Calculated properties

formula  symmetry  theory  result
MgHf₂ZrRh₄  R-3m, #166  DFT (r2SCAN)  plasma frequency ωp 4.78 eV; square root of the mean-square Fermi velocity 4.47 ×10⁵ m/s; ρ0λ product 10.3 ×10⁻¹⁶ Ω m²; lowest Drude plasma frequency 4.67 eV; largest principal plasma frequency 4.83 eV; electrical resistivity times electron mean free path (ρ·λ) for transport along the best axis 10.3 ×10⁻¹⁶ Ω m²
La2AuZn16  R3m  DFT (r2SCAN)  CIELAB lightness L* 85; CIE 1976 a* coordinate -1; yellowness (b*) -1; chroma C* 1
Na₂Pd₃S₄  Fddd, #70  r2SCAN shifted to the HSE06 gap  long-wavelength refractive index 2.81; electronic part of the relative permittivity (εel) 7.91; real part of the complex refractive index at 589 nm 3.67; birefringence in the long-wavelength limit 0.123; birefringence Δn at 589 nm 1.095; threshold energy for direct absorption of 1 per micrometer 2.02 eV
NbNiSe3  P21/m  r2SCAN+rVV10  imaginary part of the interband dielectric function at 0.5 eV 45; imaginary part of the interband dielectric function at 0.75 eV 21; imaginary part of the interband dielectric function at 1 eV 12; imaginary part of the interband dielectric function at 1.25 eV 12; imaginary part of the interband dielectric function at 1.5 eV 12; imaginary part of the interband dielectric function at 2 eV 13